DFT-r2SCAN run on indium(III) phosphide (F-43m), [100] tensile test at a constant confining pressure of 4 GPa, other stresses relaxed, stress and strain measured from the hydrostatically compressed state (remark: past the first instability in r2SCAN) finished: Cauchy stress at 27.5% tensile strain = 21.6 GPa, Cauchy stress at 30% tensile strain = 22.5 GPa, Cauchy stress at 32.5% tensile strain = 23.0 GPa, Cauchy stress at 35% tensile strain = 22.7 GPa, Cauchy stress at 37.5% tensile strain = 21.2 GPa
RPBE run on TiN (Fm-3m), in tension along [221], other stresses relaxed finished: Cauchy stress at 1% tensile strain = 4.11 GPa, Cauchy stress at 2.5% tensile strain = 10.0 GPa, Cauchy stress at 5% tensile strain = 19.1 GPa, Cauchy stress at 7.5% tensile strain = 27.2 GPa, Cauchy stress at 10% tensile strain = 34.1 GPa, Cauchy stress at 12.5% tensile strain = 39.8 GPa
RPBE run on AlN (P63mc), wurtzite structure, under a constant hydrostatic pressure of 4 GPa, in tension along [2-1-10], other stresses relaxed, stress and strain counted from the hydrostatic state finished: Cauchy stress at 1% tensile strain = 3.10 GPa, Cauchy stress at 2.5% tensile strain = 7.47 GPa, Cauchy stress at 5% tensile strain = 14.0 GPa, Cauchy stress at 7.5% tensile strain = 19.7 GPa, Cauchy stress at 10% tensile strain = 24.7 GPa, Cauchy stress at 12.5% tensile strain = 28.7 GPa
DFT-PBEsol run on germanium (Fd-3m), under [100] uniaxial tensile stress finished: Cauchy stress at 27.5% tensile strain = 14.5 GPa
DFT-r2SCAN run on cobalt disilicide (Fm-3m), fluorite-type structure, in uniaxial strain normal to (100), lateral lattice held (remark: run without spin, though a magnetic state lies lower at the highest stress) finished: Cauchy stress at 1.2% tensile strain = 3.04 GPa, Cauchy stress at 3% tensile strain = 7.15 GPa, Cauchy stress at 6% tensile strain = 13.0 GPa, Cauchy stress at 9% tensile strain = 17.7 GPa, Cauchy stress at 12% tensile strain = 21.5 GPa, Cauchy stress at 15% tensile strain = 24.5 GPa
DFT-PBEsol run on elemental silicon (Fd-3m), ordered alloy with tin at a site fraction x = 1/16 on the silicon sublattice, F-43m Si15Sn cell, zero net charge, [111] tensile loading, transverse and shear stresses relaxed finished: Cauchy stress at 1% tensile strain = 1.63 GPa, Cauchy stress at 2.5% tensile strain = 4.00 GPa, Cauchy stress at 5% tensile strain = 7.74 GPa, Cauchy stress at 7.5% tensile strain = 11.1 GPa, Cauchy stress at 10% tensile strain = 14.0 GPa, Cauchy stress at 12.5% tensile strain = 16.3 GPa
DFT-r2SCAN run on Rh (Fm-3m), in tension along [111], other stresses relaxed (remark: run without spin, though a magnetic state lies lower at the highest stress) finished: Cauchy stress at 1% tensile strain = 4.65 GPa, Cauchy stress at 2.5% tensile strain = 11.0 GPa, Cauchy stress at 5% tensile strain = 20.0 GPa, Cauchy stress at 7.5% tensile strain = 26.9 GPa
DFT-r2SCAN run on Al (Fm-3m), under a constant hydrostatic pressure of 4 GPa, in tension along [100], other stresses relaxed, stress and strain counted from the hydrostatic state finished: Cauchy stress at 15% tensile strain = 13.6 GPa, Cauchy stress at 17.5% tensile strain = 14.9 GPa
DFT-r2SCAN run on gallium(III) arsenide (F-43m), strained along the (110) plane normal, no lateral cell relaxation finished: Cauchy stress at 18% tensile strain = 14.1 GPa, Cauchy stress at 21% tensile strain = 14.6 GPa, Cauchy stress at 24% tensile strain = 14.8 GPa, Cauchy stress at 27% tensile strain = 14.8 GPa, Cauchy stress at 30% tensile strain = 14.4 GPa
RPBE run on LN (R3c), structure type LiNbO3, tensile axis ∥ [10-10], other σ_ij = 0 finished: Cauchy stress at 1% tensile strain = 1.19 GPa, Cauchy stress at 2.5% tensile strain = 2.59 GPa, Cauchy stress at 3.8% tensile strain = 3.53 GPa, Cauchy stress at 4.4% tensile strain = 3.85 GPa, Cauchy stress at 5% tensile strain = 4.07 GPa, Cauchy stress at 5.3% tensile strain = 4.10 GPa
RPBE run on gallium(III) nitride (P63mc), wurtzite phase, strained uniaxially along the (10-10) normal, zero transverse strain finished: Cauchy stress at 16.5% tensile strain = 28.5 GPa, Cauchy stress at 18% tensile strain = 26.1 GPa
DFT-PBEsol run on carborundum (F-43m), under [110] uniaxial tensile stress finished: Cauchy stress at 30% tensile strain = 53.3 GPa, Cauchy stress at 32.5% tensile strain = 53.2 GPa, Cauchy stress at 35% tensile strain = 52.4 GPa
DFT-PBEsol run on wolfram (Im-3m), under [100] uniaxial tensile stress finished: Cauchy stress at 1% tensile strain = 4.24 GPa, Cauchy stress at 2.5% tensile strain = 10.0 GPa, Cauchy stress at 5% tensile strain = 18.3 GPa, Cauchy stress at 7.5% tensile strain = 24.7 GPa, Cauchy stress at 10% tensile strain = 28.4 GPa, Cauchy stress at 12.5% tensile strain = 29.6 GPa
DFT-r2SCAN run on Cu (Fm-3m), under a constant hydrostatic tension of 2 GPa, in tension along [111], other stresses relaxed, stress and strain counted from the hydrostatic state (remark: past the first instability in r2SCAN) finished: Cauchy stress at 12.5% tensile strain = 18.8 GPa, Cauchy stress at 15% tensile strain = 20.5 GPa, Cauchy stress at 15.6% tensile strain = 20.7 GPa, Cauchy stress at 16.2% tensile strain = 21.0 GPa, Cauchy stress at 17.5% tensile strain = 21.4 GPa, Cauchy stress at 20% tensile strain = 22.0 GPa
DFT-r2SCAN run on molybdenum (Im-3m), strained along the (100) plane normal, no lateral cell relaxation finished: Cauchy stress at 1.2% tensile strain = 5.64 GPa, Cauchy stress at 3% tensile strain = 13.3 GPa, Cauchy stress at 6% tensile strain = 24.3 GPa, Cauchy stress at 9% tensile strain = 32.9 GPa
RPBE run on aluminium oxide (R-3c), corundum prototype, [2-1-13] tensile test, uniaxial stress state finished: Cauchy stress at 10% tensile strain = 19.5 GPa, Cauchy stress at 12.5% tensile strain = 15.6 GPa
DFT-PBEsol run on strontium titanium oxide (Pm-3m), cubic perovskite structure, in tension along [100], other stresses relaxed (remark: in r2SCAN the structure is unstable, or nearly so, even before it's strained) finished: Cauchy stress at 30% tensile strain = 23.4 GPa
DFT-PBEsol run on iridium (Fm-3m), under [100] uniaxial tensile stress (remark: past the first instability in r2SCAN) finished: Cauchy stress at 12.5% tensile strain = 44.9 GPa, Cauchy stress at 15% tensile strain = 48.4 GPa, Cauchy stress at 17.5% tensile strain = 50.9 GPa, Cauchy stress at 20% tensile strain = 52.2 GPa, Cauchy stress at 22.5% tensile strain = 52.8 GPa, Cauchy stress at 25% tensile strain = 53.0 GPa
DFT-r2SCAN run on NiAl (Pm-3m), under a constant hydrostatic pressure of 4 GPa, in tension along [100], other stresses relaxed, stress and strain counted from the hydrostatic state finished: Cauchy stress at 15% tensile strain = 9.88 GPa, Cauchy stress at 17.5% tensile strain = 11.0 GPa, Cauchy stress at 20% tensile strain = 12.2 GPa, Cauchy stress at 22.5% tensile strain = 13.4 GPa, Cauchy stress at 25% tensile strain = 15.4 GPa, Cauchy stress at 27.5% tensile strain = 18.0 GPa
DFT-PBEsol run on tantalum mononitride (P-6m2), WC-type, [0001] tension under a constant hydrostatic tensile stress of 2 GPa, other stress components relaxed, stress and strain relative to the hydrostatic state (remark: past the first instability in r2SCAN) finished: Cauchy stress at 32.5% tensile strain = 115.4 GPa, Cauchy stress at 35% tensile strain = 113.9 GPa, Cauchy stress at 37.5% tensile strain = 111.1 GPa
RPBE run on nickel monosilicide (Pnma), structure type MnP, lattice parameters b < a < c, [010] tensile test under uniaxial stress conditions (remark: not well converged with the k-mesh, so an early peak may not be real) finished: Cauchy stress at 1% tensile strain = 0.73 GPa, Cauchy stress at 2.5% tensile strain = 2.01 GPa, Cauchy stress at 5% tensile strain = 4.30 GPa, Cauchy stress at 7.5% tensile strain = 7.16 GPa, Cauchy stress at 10% tensile strain = 9.51 GPa, Cauchy stress at 10.6% tensile strain = 9.55 GPa
DFT-r2SCAN run on tungsten silicide (I4/mmm), C11b crystal stretched along [100] under a constant background P = −2 GPa, stress and strain given as increments from the hydrostatic state, all other stress increments relaxed to zero (remark: past the first instability in r2SCAN) finished: Cauchy stress at 15% tensile strain = 39.3 GPa, Cauchy stress at 15.6% tensile strain = 39.4 GPa, Cauchy stress at 16.2% tensile strain = 39.3 GPa, Cauchy stress at 16.9% tensile strain = 38.8 GPa, Cauchy stress at 17.5% tensile strain = 37.5 GPa
RPBE run on titanium (P63/mmc), under [0001] uniaxial tensile stress (remark: in r2SCAN the structure is unstable, or nearly so, even before it's strained; sensitive to the electronic smearing) finished: Cauchy stress at 30% tensile strain = 20.1 GPa, Cauchy stress at 32.5% tensile strain = 20.9 GPa, Cauchy stress at 35% tensile strain = 21.5 GPa, Cauchy stress at 37.5% tensile strain = 21.9 GPa, Cauchy stress at 40% tensile strain = 22.2 GPa, Cauchy stress at 42.5% tensile strain = 22.3 GPa
DFT-r2SCAN run on gallium(III) phosphide (F-43m), under [110] uniaxial tensile stress finished: Cauchy stress at 1% tensile strain = 1.44 GPa, Cauchy stress at 2.5% tensile strain = 3.48 GPa, Cauchy stress at 5% tensile strain = 6.57 GPa, Cauchy stress at 7.5% tensile strain = 9.19 GPa, Cauchy stress at 10% tensile strain = 11.4 GPa, Cauchy stress at 12.5% tensile strain = 13.2 GPa